Computed values

According to r²SCAN+U, LiVPO4 (Cmcm) (remark: without LO-TO splitting) has a highest-frequency Γ mode without LO–TO splitting of 1143 cm⁻¹.

According to r²SCAN+rVV10, Ba3V2Se8 (R-3m) (remark: has imaginary modes; without LO-TO splitting) has a highest-frequency Γ mode without LO–TO splitting of 416 cm⁻¹.